First-principles data

r2SCAN on HSE06 geometries predicts that the Ge(Ga)–V(Ga) pair in hexagonal GaN (charge +1, spin 3/2, about C1 symmetry, nucleus: Ga with 4 N at 1.93 to 1.94 Å, 3.89 Å from the atom with the most spin, mean of 3 alike) (remark: the ground state is unsure) has a C_Q(⁶⁹Ga) of 10.7 MHz and an integrated spin magnetization in the atom's Voronoi volume of -0.006 electrons.